Calculated properties

osmium (Os) (space group P6_3/mmc), (0001)[2-1-10] shear loading, all other σij = 0 by DFT-r2SCAN (remark: this method missed its lab check; in r2SCAN an instability sets in before the peak) -> ideal shear strength (first maximum of the true stress) 27.6 GPa, τ_ideal/G 0.100
subsurface interstitial N under the Al-terminated γ-TiAl(110) surface, indices of the four-atom cell, 1.5 N atoms/nm², most stable site 2.15 to 5 Å deep by rev-vdW-DF2 (remark: this method missed its lab check on pure metals) -> absorption energy of N relative to NH3(g) − 3/2 H2(g) (negative = exothermic) -1.37 eV, ΔE vs. N(ads) -0.14 eV
single adatom of Co on Ru(0001) with one quarter of its top-layer sites taken by Ti by r2SCAN+rVV10 (remark: the added element's arrangement is assumed) -> nearest-neighbor Ru distance at the lowest-energy site 2.41 Å, adsorption height at the most stable site, measured from the clean surface's topmost atom 1.67 Å, Bader charge at the most stable site 0.12 e, magnitude of the Hirshfeld atomic spin population N↑ − N↓ of the adatom at the minimum-energy site 2.28 Bohr magnetons
uncovered (110) face of tungsten, C atom (bonded to 2 H and 2 C; C-C 1.51 to 1.52 Å) of intact adsorbed BuSH, adsorbed at an areal density of 0.88/nm² by PBEsol ΔSCF on r2SCAN+rVV10 geometries (remark: not checked against measurements; at best metastable, as a reacted form is lower) -> core-level C 1s binding-energy shift (relative to C bonded to 2 H and 2 C in gaseous BuSH, 1.52 and 1.53 Å from its heavy neighbours, after adding the adsorbate-free surface's work function) -0.89 eV
vapor-phase oxidative addition (OA) step Ni(CO)3 + Cl2 → NiCl2(CO)3 by CCSD(T)//ωB97X-D3(BJ) (remark: the same calculation in ωB97M-V missed its lab check on transition metals' reaction enthalpies) -> ΔH_rxn at 298 K -150.8 kJ mol⁻¹
amorphous 2:1:2 indium-gallium-zinc oxide, O atom (bonded to 3 In and 1 Ga; to 2 In and 1 Ga without the defect; 3.33 Å from the defect) at an O vacancy (charge 0; the missing O was bonded to 3 In and 1 Zn; nearest metals In at 1.7 Å, Zn at 1.8 Å, In at 2.1 Å, In at 2.6 Å and Zn at 3.5 Å) by DFT-r2SCAN (remark: such values missed their lab check; a learned potential made the glass) -> C_Q(¹⁷O) -2.19 MHz, asymmetry parameter η of the electric field gradient tensor 0.62
wurtzite zinc(II) oxide (space group P6_3mc), complex formed by lithium in an interstitial position and a sodium atom occupying a zinc lattice site, lowest-energy structure taken separately for each charge by DD-r2SCAN (remark: not checked against measurements) -> lowest eigenvalue of the elastic dipole tensor in charge state 0 (positive for lattice expansion) 8.4 eV, middle principal value of the elastic dipole tensor Pij at q = 0 (positive = expands the crystal) 8.6 eV, largest principal value of the elastic dipole tensor in charge state 0 (positive for lattice expansion) 8.7 eV
reaction [TeO(OH)2(H2O)] + C4H6O6 ⇌ [Te(C4H4O6)(OH)2] + 2 H2O in aqueous solution, ligand, in any protonation state: L-tartrate by ωB97M-V/C-PCM//B3LYP-D4 with no outer waters (remark: not checked against measurements, and ωB97M-V/SMD's mean absolute error on binding constants is 9.3 log units) -> logarithm of the equilibrium constant (log_10 K) at 25 °C 4.9